Within RPBE//rev-vdW-DF2, CH$_3$CH$_2$I* → CH$_3$CHI* + H* on Ru(0001) precovered with 2.0 CH$_2$CHCHCH$_2$/nm² (1.02 nm² of surface per periodic cell) (remark: only an estimate, as no saddle converged; further bonds break past the saddle; the top lies below the separated reactants or products) is found to have an activation barrier relative to the adsorbed reactant of 0.85 eV.

Within optB88-vdW//rev-vdW-DF2, the CF$_3$C(O)CC(CF)O* → CC(O)CC(CF$_3$)O* + F* step on a θ-CuAl$_2$(101) slab with mixed Al/Cu termination (remark: the same calculation in rev-vdW-DF2 missed its lab check) is found to have an activation barrier relative to the adsorbed reactant of 0.27 eV.